Simulation summary

Compound & Case & Functional & Remark & (+1/-1) charge transition level above the a-In$_{2}$O$_{3}$ VBM [eV] \\
\hline
interstitial hydrogen near the interface between amorphous HfO$_{2}$ and the underlying amorphous In$_{2}$O$_{3}$ & amorphous In$_{2}$O$_{3}$ layer, 1.7 Å away from interface 2, bonded to 1 oxygen when the charge is +1 and to 2 indium when it is -1 & HISS & one site in one model; one charge is only metastable; the same calculation in HSE06 missed its lab check & 4.41 \\